{"compound": "LiCl(001)–Pb(001) interface", "method": "r2SCAN+rVV10", "interfacial distance [Å]": 3.57}
{"compound": "NaF(001)–Ag(111) interface", "method": "r2SCAN+rVV10", "interfacial distance [Å]": 2.94}